Q: What does DFT-PBEsol give for a (010)-oriented orthorhombic NiPdSi2 surface (Pmc21, no. 26) (film thickness 5.8 Å)?
A: The mean distance to the nearest neighbour is 2.326 Å, the distance between the film's outermost nuclei is 4.700 Å and the shortest distance between two atoms is 2.293 Å.

Task: estimate the DFT-PBEsol result for the (100) surface of SnPb2Se2Te (Immm) (8.7 Å film).
Answer: mean distance to the nearest neighbour 2.854 Å, distance between the film's outermost nuclei 6.800 Å and shortest distance between two atoms 2.762 Å

Task: estimate the DFT-PBE result for a (11-20)-oriented rhombohedral Cs2O surface (R-3m, no. 166) (film thickness 6.4 Å).
Answer: mean distance to the nearest neighbour 2.647 Å and distance between the film's outermost nuclei 4.474 Å

Q: What does DFT-PBEsol give for the (110) surface of L10 CuNi (P4/mmm) (5.2 Å film)?
A: The mean distance to the nearest neighbour is 2.437 Å, the distance between the film's outermost nuclei is 3.490 Å and the shortest distance between two atoms is 2.417 Å.

Q: What does DFT-PBEsol give for a (100)-oriented tetragonal Ta2MgO6 surface (P42/mnm, no. 136) (film thickness 7.1 Å)?
A: The mean distance to the nearest neighbour is 1.908 Å, the distance between the film's outermost nuclei is 6.792 Å and the shortest distance between two atoms is 1.806 Å.

Q: What does DFT-PBEsol give for the (0001) surface of corundum-type In2O3 (R-3c) (9.7 Å film)?
A: The mean distance to the nearest neighbour is 2.080 Å, the distance between the film's outermost nuclei is 7.353 Å and the shortest distance between two atoms is 1.991 Å.

Task: estimate the DFT-PBE result for the (001) surface of orthorhombic MnP (Pnma) (8.8 Å film).
Answer: mean distance to the nearest neighbour 2.274 Å, distance between the film's outermost nuclei 8.008 Å and shortest distance between two atoms 2.236 Å

Task: estimate the DFT-r2SCAN result for a (010)-oriented orthorhombic TlAgSe surface (Pnma, no. 62) (film thickness 6.9 Å).
Answer: mean distance to the nearest neighbour 2.738 Å, distance between the film's outermost nuclei 4.957 Å and shortest distance between two atoms 2.585 Å

Task: estimate the DFT-PBEsol result for a (11-20)-oriented rhombohedral HfBaN2 surface (R3m, no. 160) (film thickness 5.5 Å).
Answer: mean distance to the nearest neighbour 2.121 Å, distance between the film's outermost nuclei 4.272 Å and shortest distance between two atoms 1.942 Å

Task: estimate the DFT-PBEsol result for a (110)-oriented tetragonal Sn2Ag surface (I4/mmm, no. 139) (film thickness 9.1 Å).
Answer: mean distance to the nearest neighbour 2.878 Å, distance between the film's outermost nuclei 6.938 Å and shortest distance between two atoms 2.843 Å

Task: estimate the PBE+D3(BJ) result for a two-dimensional crystal of trigonal TiSSe (P3m1, no. 156) (2-layer slab).
Answer: mean distance to the nearest neighbour 2.454 Å, height between the outermost atoms 8.783 Å and mean spacing of the layers 5.784 Å

Task: estimate the DFT-PBEsol result for a (100)-oriented slab of NiCoSi4 (around 8 Å thick, {110} surface in the parent cubic setting, substitutional Ru on the outermost Co sites).
Answer: mean distance to the nearest neighbour 2.303 Å, height between the outermost atoms 6.020 Å and distance from a replaced site to the nearest atom of the rest of the film 2.357 Å

Q: What does DFT-r2SCAN give for the (010) surface of MgZnO2 (Pmc21) (5.6 Å film)?
A: The mean distance to the nearest neighbour is 1.886 Å, the distance between the film's outermost nuclei is 3.702 Å and the shortest distance between two atoms is 1.878 Å.

Q: What does DFT-PBEsol give for the (010) surface of FeSbS (P21/c) (5.8 Å film) (remark: doubtful)?
A: The mean distance to the nearest neighbour is 2.265 Å, the distance between the film's outermost nuclei is 4.695 Å and the shortest distance between two atoms is 2.121 Å.

Q: What does DFT-PBE give for a (11-20)-oriented trigonal VNbC surface (P3m1, no. 156) (film thickness 7.6 Å)?
A: The mean distance to the nearest neighbour is 2.031 Å, the distance between the film's outermost nuclei is 6.030 Å and the shortest distance between two atoms is 1.956 Å.

Q: What does DFT-PBE give for a (10-10)-oriented trigonal Hf3CN2 surface (P-3m1, no. 164) (film thickness 11.2 Å)?
A: The mean distance to the nearest neighbour is 2.172 Å, the distance between the film's outermost nuclei is 9.906 Å and the shortest distance between two atoms is 2.016 Å.

Q: What does DFT-PBE give for a (11-20)-oriented trigonal Ge3Si2C3 surface (P3m1, no. 156) (film thickness 8.2 Å)?
A: The mean distance to the nearest neighbour is 1.931 Å, the distance between the film's outermost nuclei is 8.710 Å and the shortest distance between two atoms is 1.357 Å.

Task: estimate the DFT-PBEsol result for a (110)-oriented half-Heusler SnAuSc surface (F-43m, no. 216) (film thickness 11.3 Å).
Answer: mean distance to the nearest neighbour 2.740 Å, distance between the film's outermost nuclei 9.561 Å and shortest distance between two atoms 2.649 Å

Q: What does DFT-PBE give for a (001)-oriented slab of NiZr (thickness ≈ 8 Å, Pt substituted for the outermost Ni)?
A: The mean distance to the nearest neighbour is 2.678 Å, the height between the outermost atoms is 6.239 Å and the distance from a replaced site to the nearest atom of the rest of the film is 2.728 Å.

Task: estimate the DFT-PBEsol result for a (110)-oriented cubic PtVSi surface (F-43m, no. 216) (film thickness 10.2 Å) (remark: doubtful).
Answer: mean distance to the nearest neighbour 2.442 Å, distance between the film's outermost nuclei 8.222 Å and shortest distance between two atoms 2.360 Å

Q: What does DFT-PBE give for the (110) surface of NaFeF3 (Cmcm) (9.0 Å film)?
A: The mean distance to the nearest neighbour is 2.053 Å, the distance between the film's outermost nuclei is 8.121 Å and the shortest distance between two atoms is 1.901 Å.

Q: What does r²SCAN+D3(BJ) give for a sheet of In3GaTe4 (Pm) (1 layer)?
A: The mean distance to the nearest neighbour is 2.727 Å, the height between the outermost atoms is 5.535 Å, the lattice constant a is 4.248 Å and the lattice constant b is 7.364 Å.

Task: estimate the DFT-r2SCAN result for a (010)-oriented orthorhombic Cd3S2Se surface (Imm2, no. 44) (film thickness 12.6 Å).
Answer: mean distance to the nearest neighbour 2.524 Å, distance between the film's outermost nuclei 10.90 Å and shortest distance between two atoms 2.474 Å

Task: estimate the DFT (LDA) result for the (010) surface of MgZn2S3 (Cm) (5.7 Å film).
Answer: mean distance to the nearest neighbour 2.267 Å, distance between the film's outermost nuclei 3.989 Å and shortest distance between two atoms 2.216 Å

Q: What does DFT-r2SCAN give for the (001) surface of epsilon-FeSi (P213) (8.8 Å film) (remark: doubtful)?
A: The mean distance to the nearest neighbour is 2.277 Å, the distance between the film's outermost nuclei is 7.372 Å and the shortest distance between two atoms is 2.254 Å.

Q: What does DFT-PBEsol give for a (001)-oriented orthorhombic AuSr2C surface (Cmcm, no. 63) (film thickness 10.0 Å)?
A: The mean distance to the nearest neighbour is 2.659 Å, the distance between the film's outermost nuclei is 7.669 Å and the shortest distance between two atoms is 2.476 Å.

Q: What does DFT-PBEsol give for the (11-20) surface of ScHgGaO4 (R3m) (6.7 Å film)?
A: The mean distance to the nearest neighbour is 1.964 Å, the distance between the film's outermost nuclei is 6.543 Å and the shortest distance between two atoms is 1.832 Å.

Task: estimate the DFT-PBEsol result for a (110)-oriented slab of TaC (thickness ≈ 9 Å, V substituted for the outermost Ta).
Answer: mean distance to the nearest neighbour 2.106 Å, height between the outermost atoms 7.740 Å and distance from a replaced site to the nearest atom of the rest of the film 1.991 Å

Task: estimate the DFT-PBEsol result for the (11-20) surface of ZnPbNP (P3m1) (5.7 Å film).
Answer: mean distance to the nearest neighbour 2.102 Å, distance between the film's outermost nuclei 4.460 Å and shortest distance between two atoms 1.932 Å

Q: What does DFT-PBEsol give for a (110)-oriented slab of Fe (thickness ≈ 14 Å, Ru substituted for the outermost Fe)?
A: The mean distance to the nearest neighbour is 2.425 Å, the height between the outermost atoms is 12.19 Å and the distance from a replaced site to the nearest atom of the rest of the film is 2.529 Å.

Task: estimate the DFT-PBEsol result for a (10-10)-oriented hexagonal Zr3C2N surface (P6322, no. 182) (film thickness 4.9 Å).
Answer: mean distance to the nearest neighbour 2.138 Å, distance between the film's outermost nuclei 3.131 Å and shortest distance between two atoms 2.072 Å

Q: What does DFT-PBEsol give for a (11-20)-oriented rhombohedral Al4CuRu surface (R-3m, no. 166) (film thickness 8.2 Å)?
A: The mean distance to the nearest neighbour is 2.458 Å, the distance between the film's outermost nuclei is 6.237 Å and the shortest distance between two atoms is 2.416 Å.